Calculations on the Ag(001)/PbTiO$_{3}$(001)/SrRuO$_{3}$(001) capacitor, listed top to bottom, with SrO-ended SrRuO$_{3}$ and tetragonal P4mm PbTiO$_{3}$, in short circuit (17 cation planes thick, ending in TiO2, cubic perovskite SrRuO3 and fcc Ag strained to fit the film, abrupt single-domain model, polarized away from the top interface, reached by spontaneous reversal from the opposite polarity, planes counted from the interface that the polarization points away from) with r2SCAN+rVV10 (remark: not checked against measurements; the top electrode is strained by up to 5.0%) yield a cation ⟨q$_{Bader}$⟩ in cation layer 13 of 2.31 e, a cation ⟨q$_{Bader}$⟩ in cation layer 14 of 1.43 e, a cation ⟨q$_{Bader}$⟩ in cation layer 15 of 2.30 e, a cation ⟨q$_{Bader}$⟩ in cation layer 16 of 1.43 e and a cation ⟨q$_{Bader}$⟩ in cation layer 17 of 2.27 e.